1. Cd2Zn3Se5 [I-4m2], light: lamp, lifetime: 1, gap: HSE06, bands: semilocal: a photovoltaic cell's simulation (drift-diffusion, with HSE06's gap and AMSET on r2SCAN's bands) power conversion efficiency under lamp illumination 30.7 %, open-circuit voltage (VOC) under the lamp 0.88 V, short-circuit current density Jsc normalized to lamp irradiance 442 mA/W, PV cell fill factor in lamplight 78 %
2. wurtzite-stannite CdCu2GeS4 [Pmn21, #31], light: lamp, lifetime: 1, gap: HSE06, bands: semilocal: a photovoltaic cell's simulation (drift-diffusion, with HSE06's gap and AMSET on r2SCAN's bands) power conversion efficiency under lamp illumination 27.3 %, open-circuit voltage (VOC) under the lamp 0.76 V, short-circuit current density Jsc normalized to lamp irradiance 469 mA/W, PV cell fill factor in lamplight 77 %
3. In13P11S3 [P3, #143]: a photovoltaic cell's simulation (drift-diffusion, with HSE06's gap and AMSET on r2SCAN's bands) power conversion efficiency under lamp illumination 5.2 %, PV cell fill factor in lamplight 55 %, short-circuit current density Jsc normalized to lamp irradiance 395 mA/W, open-circuit voltage (VOC) under the lamp 0.24 V
4. Mg2PbO4 [Pmma, #51], light: lamp, lifetime: 1, gap: HSE06, bands: semilocal: a photovoltaic cell's simulation (drift-diffusion, with HSE06's gap and AMSET on r2SCAN's bands) power conversion efficiency under lamp illumination 21.8 %, open-circuit voltage (VOC) under the lamp 0.79 V, short-circuit current density Jsc normalized to lamp irradiance 371 mA/W, PV cell fill factor in lamplight 74 %
5. In7P5S3 [R3m, #160], light: lamp, lifetime: 1, gap: HSE06, bands: semilocal: a photovoltaic cell's simulation (drift-diffusion, with HSE06's gap and AMSET on r2SCAN's bands) power conversion efficiency under lamp illumination 21.4 %, open-circuit voltage (VOC) under the lamp 0.62 V, short-circuit current density Jsc normalized to lamp irradiance 470 mA/W, PV cell fill factor in lamplight 74 %
6. In12P10S3 [Cc, #9]: a photovoltaic cell's simulation (drift-diffusion, with HSE06's gap and AMSET on r2SCAN's bands) power conversion efficiency under lamp illumination 23.0 %, PV cell fill factor in lamplight 75 %, short-circuit current density Jsc normalized to lamp irradiance 453 mA/W, open-circuit voltage (VOC) under the lamp 0.67 V
7. ordered Cd0.5Zn0.5Se [I-42d, #122], light: lamp, lifetime: 1, gap: HSE06, bands: semilocal: a photovoltaic cell's simulation (drift-diffusion, with HSE06's gap and AMSET on r2SCAN's bands) power conversion efficiency under lamp illumination 30.9 %, open-circuit voltage (VOC) under the lamp 0.86 V, short-circuit current density Jsc normalized to lamp irradiance 460 mA/W, PV cell fill factor in lamplight 78 %